Simulation summary

formula, space group, case, method, remark, Ea for diffusion at constant cv [eV]
tungsten carbide (WC), P-6m2, "vacancy-mediated migration of Hf, substituting for W, as a complex with a vacant W site", optB86b-vdW on r²SCAN geometries, the same calculation in r2SCAN missed its lab check; may not be converged with the cell's size, 3.36